Computed values

| compound | case | method | remark | lower limit of log10 of the uptake rate on NH-covered TiN over that on SiOCH (150 °C) | lower limit of log10 of the uptake rate on NH-covered TiN over that on SiOCH (250 °C) | lower limit of log10 of the uptake rate on NH-covered TiN over that on SiOCH (350 °C) | upper limit of log10 of the uptake rate on NH-covered TiN over that on SiOCH (150 °C) | upper limit of log10 of the uptake rate on NH-covered TiN over that on SiOCH (250 °C) | upper limit of log10 of the uptake rate on NH-covered TiN over that on SiOCH (350 °C) |
|---|---|---|---|---|---|---|---|---|---|
| TiN(111), with a full layer of NH in the places of the next N versus methylated amorphous SiO2 (a model of SiOCH), with 2.8 Si-CH3 and 1.4 OH per nm² | initial uptake of tricarbonyl(2,3-dimethylbutadiene)ruthenium with no inhibitor, 10 Pa precursor partial pressure | transition-state theory on rev-vdW-DF2//r2SCAN+rVV10 (no better than guessing on published processes) | this method missed its lab check on sticking probabilities; first steps on ideal surfaces, not a film's selectivity; one patch of a glass that a learned potential made; the limits are for a further step that takes 1 s or no time; the slab may have a lower form; this approach missed its lab check on selectivity; uptake on NH-covered TiN may be too low; uptake on SiOCH may be too low | -12.4 | -12.2 | -11.9 | -2.7 | 0.5 | 1.3 |